Computed values

compound	system	functional	remark	stable charge state (EF at VBM of monoclinic HfO2) [e]	most stable charge state with the Fermi level at the conduction-band minimum of monoclinic HfO2 [e]
O vacancy near the interface of monoclinic-phase HfO2(001) on an amorphous SiO2 layer	1.7 Å into monoclinic HfO2 from interface 2, site bonded to 3 Hf	HISS	one site in one model; shallow levels aren't counted	2	-2